{"formula": "K3V5O14", "sg": "P31m", "xc": "r2SCAN", "density [g/cm3]": 3.02, "signed distance to the hull of all other phases (positive above) [meV per atom]": -12, "cohesion energy [eV atom⁻¹]": 5.51}